Calculated properties

Calculations on O vacancy with added N near the amorphous Al2O3/amorphous In3GaZn2O8 interface (0.4 Å into the a-Al2O3 from interface 1) with HSE (remark: one site in one model; this method missed its lab check) yield an isotropic hyperfine coupling constant A_iso of the 14N nucleus with the most spin density, charge state 0 of 19.7 MHz.